When a Mo$_{4}$BiLu$_{7}$O$_{24}$(42$\bar{1}$) slab (C2) is calculated with r2SCAN+U, the surface energy σ is 0.9 J m-2.
When Hg$_{2}$Li$_{4}$P$_{2}$Se (P$\bar{3}$m1) is calculated with r2SCAN+rVV10, the crystal density is 5.60 g/cc, the formation energy ΔE$_{cp}$ relative to the most competing phases is 92 meV/atom and the cohesive energy per atom is 2.63 eV/atom.